Calculated properties

r2SCAN+U shifted to the HSE06 gap run on Cs2UI4Cl2 [C2/m] finished: refractive index at 589 nm (at 48° from c) = 1.86, refractive index at 589 nm (at 40° from a) = 1.96, refractive index at 589 nm (along b) = 1.98
r2SCAN+rVV10 run on TlCsI2Br6 [P-1, No. 2] finished: electrons per atom (filled shells, Cs 5p) = 6.0, band centre from the valence band top (filled shells, Cs 5p) = -7.34 eV, electrons per atom (filled shells, Tl 6s) = 1.2, band centre from the valence band top (filled shells, Tl 6s) = -6.24 eV, electrons per atom (filled shells, Tl 6p) = 1.4, electrons per atom (filled shells, I 5p) = 4.9